DFT results

band alignment (HSE06, as a correction to r2SCAN) gives a BaSr5V2O8(AsO4)2(010) slab (space group P-1, #2) (remark: about 1.5 eV more on a face of like energy) a HSE06 barrier min(Φ_e, Φ_h) for injection from GaN at the most stable surface of -0.68 eV.